Formula, System, Theory, Remark, avg. d(Ru–O_phosphoryl) [Å], Average ruthenium–oxo bond length [Å], Average Ru–O(hydroxide) bond length [Å], Average Ru–Ow bond distance [Å], nHB donated to outer-shell waters, Number of H-bonds accepted from outer-shell waters
water-solvated [RuO2(H2PO4)(OH)(H2O)] complex, "trigonal bipyramidal, singlet, ligand bound by 1 phosphoryl O, protonated at phosphoryl O ×2; ligand, in any protonation state: phosphate", B3LYP-D4/C-PCM with 12 explicit outer waters, "a closed shell was kept, though an open one is lower", 2.022, 1.679, 1.884, 2.072, 4, 3